Computed values

Q: What does DD-r²SCANH with spin-orbit coupling give for rhombohedral Cs2Nb3ReO12 (cesium niobium rhenium oxide) (R3, rhombohedral)?
A: The DD-r²SCANH direct–fundamental gap difference Eg,dir − Eg is 0.02 eV.

Task: estimate the r²SCAN result for orthorhombic CuLiCN2 (Pccm, orthorhombic).
Answer: ΔHf -0.17 eV atom⁻¹

Q: What does an independent-particle absorption spectrum (r²SCAN+rVV10, shifted to HSE06's gap) give for orthorhombic CaHF (Pnma, orthorhombic) (gap: HSE06, wavelength: 589, thickness: 500)?
A: The calculated absorption onset relative to the band gap is 0.32 eV, the 589 nm refractive index is 1.73 and the optical birefringence at 589 nm is 0.014.

Task: estimate the r²SCAN+rVV10 result for tetragonal Na3Br (sodium bromide) (P4/nmm, tetragonal).
Answer: degree of current spin polarization (negative when minority-spin dominated) 0.0 %, √⟨v_F²⟩ 7.47 10⁵ m/s, minimum plasma frequency over all directions 0.58 eV, resistivity–mean free path product 31.5 10⁻¹⁶ Ω m², product of bulk resistivity and mean free path along the most favourable axis 21.3 10⁻¹⁶ Ω m² and ρ × λ (worst-case axis) 691.0 10⁻¹⁶ Ω m²